Computed values

We ran DFT-r2SCAN on a Ni3Sb contact on ZnO(10-10) and found that its γ_int is 1.10 J m-2.